First-principles data

Formula, Space group, Theory, Result
AgMg2AlSe4, I-42m, r²SCAN+rVV10, formation energy -1.1 eV/atom
GaGeCO6, P2_1/c, r²SCAN+rVV10, volume 13 Å³/atom